crystal	system	method	remark	zero-point-energy contribution to the activation barrier [eV]	change in zero-point energy on reaction to the separated products [eV]
amorphous SiO₂ with a surface OH density of 4.1 nm⁻²	reaction O-H* + O-SiMe(OMe)2* → (O)2SiMe(OMe)* + MeOH (later ligand exchange; following O-H* + SiMe(OMe)3 → O-SiMe(OMe)2* + MeOH; the grafted Si is bonded to one O of the surface), 1.45 nm² supercell	r2SCAN+rVV10	one patch of a glass that a learned potential made	-0.13	-0.05